Calculated properties

According to r2SCAN+U fit to orders, Monte Carlo, rhombohedral Ba2MnFeO6 (barium manganese iron oxide) (R-3m, #166) (transition: Curie) has a Curie point from a fit to magnetic orderings of 79 K.
According to vdW-DF3-opt2, Cu2PO4 (I-42m) (metal: Li) has a cathodic limit vs. Li of 3.46 V and a specific capacity for the first step of reduction by lithium of 121 mAh/g.
According to GW (G0W0@r2SCAN), tetragonal Rb2MgSbI (P4/nmm, #129) (start: r²SCAN) has a calculated E_gap of 2.14 eV.
According to HSE06, orthorhombic MnCrO3 (manganese chromium oxide) (Pna2_1, #33) has a Heyd–Scuseria–Ernzerhof (HSE06) energy gap Eg of 1.60 eV.